* ZnCdMgSe3 (space group Cm), neutral Se antisite on the Mg site, 36-atom cell, from the pure elements: r2SCAN-L (remark: doubtful: it includes the strain energy of another functional's geometry) formation energy 4.29 eV
* Sn6In5 (space group C2/m), (110) facet, 16.2 Å film: PET-OMAD-S (machine-learned potential) γ_surf 0.33 J/m²
* IrNb (space group P4/mmm), Bi substituting for Ir, 1 in 16: HISS density of states within about 0.4 eV of the Fermi energy 0.522 states/eV per atom
* ordered AlAs0.8Sb0.2 (space group Cm): HSE12 theoretical width of the largest electronic gap close to EF 1.963 eV, theoretical E_LUMO − E_HOMO 1.963 eV
* W3Ti2Hf3C4 (space group P3m1), neutral Ti antisite on the Hf site (site 3 of 3), 48-atom cell: DFT (PBEsol) density of states within about 0.4 eV of the Fermi energy 0.747 states/eV per atom
* Sr2MoO4 (space group Fmmm): DFT (r2SCAN) lattice parameter along the a axis 5.513 Å, lattice constant b 5.517 Å, c-axis lattice parameter 12.96 Å, ρ 5.650 g/cm3, average distance from each atom to its closest neighbor 2.135 Å, Mo–neighbour distance averaged over the 6 closest atoms 2.004 Å
* PtSSe, Cl substituting for Se in a sheet, 1 in 12: DFT (r2SCAN) (remark: doubtful) work function 5.10 eV
* ordered Ba0.5Ca1.5Ge (space group Pmc21): HISS+SOC theoretical min. direct gap 0.811 eV
* ZrHf2S3Se3 (space group P31m), 2D form, 3 layers: optB86b-vdW electron affinity (EA) 5.27 eV
* RuRh3 (space group P63/mmc), (10-10) surface, 9.3 Å film: DFT (r2SCAN) work function 5.06 eV
* Ni2VGe (space group P21/m): DFT (PBEsol) Debye temperature (elastic) 330.7 K
* HgIn4Te3 (space group P2/c), neutral Hg antisite on the In site (next to 2 Hg and 4 Te), 32-atom cell: DFT (r2SCAN) average outward movement of the atoms coordinating the defect site 0.048 Å, largest host-atom relaxation distance 0.091 Å